Simulation summary

- La2TiIr3Si4 (P-4m2), neutral Ir vacancy (5-fold site), 30-atom cell: HSE06 density of states N(E) averaged over approximately EF ± 0.4 eV 0.473 states/eV per atom